Calculated properties

Crystal	Space group	System	Method	Remark	Result
WZn6	Fm-3m	neutral Zn-on-W antisite, 28-atom cell, Zn-rich	r²SCAN	-	formation energy 1.41 eV
orthorhombic GaSBr	Pmn2_1	two-dimensional crystal, 2L	HISS+SOC	-	computed smallest direct gap 3.990 eV
monoclinic MoV2Nb8(110) slab	C2/m	film 8.7 angstroms in thickness	HSE03	-	computed band gap 0.00 eV
tetragonal Cs2SeF4Cl2(101) slab	I4/m	film 17.4 angstroms in thickness	HISS+SOC	-	electron affinity 2.72 eV
orthorhombic Pd3HfSc2Ge3(110) slab	Amm2	film 5.5 angstroms in thickness	r²SCAN	-	surface energy 1.86 J/m2
SrAs3	C2/m	Ge substituting for As (6-fold site), 4.17% Ge	optB88-vdW	-	density of states within about 0.4 eV of the Fermi level 0.127 states/eV per atom
orthorhombic Zr5Ge2Sb	Fmmm	point defect Zr_i×, relative to the pure elements, supercell of 32 atoms	HSE06	doubtful: it includes the strain energy of another functional's geometry	formation energy 4.31 eV
monoclinic MoTa4S3Se7	Cm	point defect As_S (site 3 of 3), 1 of 9 replaced	rVV10	-	density of states within about 0.4 eV of the Fermi level 0.572 states/eV per atom
tetragonal Sn3CuPd12	P4/mmm	-	r2SCAN+SOC	-	density of states within about 0.4 eV of the Fermi level 0.650 states/eV per atom
tetragonal Zn4Ag8La	I4/mmm	point defect Mg_Ag (12-fold site), Mg doping level: 6.25%	HSE06	-	density of states within about 0.4 eV of the Fermi level 0.350 states/eV per atom
orthorhombic AlY3O6	Cmc2_1	point defect Cd_Al, 1 of 4 replaced	MS-B86bl	-	net spin moment of the cell 0.999 μB; largest spin moment on one atom 0.442 μB
Al6As5P	Cm	-	PBEsol	-	density 3.492 g/cm³; mean distance to the nearest neighbour 2.422 Å; lattice constant a 6.913 Å; lattice constant b 11.97 Å; lattice constant c 6.913 Å; β of the conventional cell 109.5 °
monoclinic IrRb2O2F4	C2/m	-	r²SCAN	-	lattice constant a 10.21 Å; lattice constant b 6.038 Å; lattice constant c 4.786 Å
Nb4AlC2	Cmcm	-	r2SCAN+D3(BJ)-ATM+SOC	-	density of states within about 0.4 eV of the Fermi level 0.402 states/eV per atom
orthorhombic Hg2CdS2Se	Cmc2_1	point defect As_Se, 1 of 6 replaced	r²SCAN	-	substitution energy 1.86 eV
triclinic Hf4S3Se3Te2	P1	point defect V_S× (site 3 of 3), relative to the pure elements, supercell of 24 atoms	rev-vdW-DF2	doubtful: it includes the strain energy of another functional's geometry	formation energy 4.64 eV
tetragonal Pd12Zr3Sc	P4/mmm	point defect V_Zr× (site 2 of 2), relative to the pure elements, supercell of 32 atoms	r²SCAN	-	formation energy 4.77 eV
tetragonal Sn4PbS5(100) slab	I4	film 18.3 angstroms in thickness	HISS	-	ionization potential 4.89 eV
rhombohedral Mo6Ta(0001) slab	R-3m	film 12.7 angstroms in thickness	PBEsol	-	density of states within about 0.2 eV of the Fermi level 0.945 states/eV per atom
La2FeMoCu2Al10	C2	-	HSE06	doubtful	largest spin moment on one atom 2.216 μB
KYIn2Cl6	R3	Ti substituting for Y, 1 in 4	DD-r2SCANH	doubtful	computed widest gap near the Fermi level 4.396 eV
rhombohedral TlLuPo2	R-3m	-	WC	-	hole mass (harmonic mean over directions) 0.125 m_e
LiAgBi2Se4	P2/m	neutral Ag-on-Li antisite, 32-atom cell	r²SCAN	-	mean outward shift of the defect site's first shell of neighbours 0.013 Å; largest shift of a host atom 0.034 Å
Rh2B	-	(001)-oriented slab, about 8 Å thick, with palladium in place of the outermost rhodium	PBEsol	-	mean distance to the nearest neighbour 2.040 Å; height between the outermost atoms 6.312 Å; distance from a replaced site to the nearest atom of the rest of the film 2.050 Å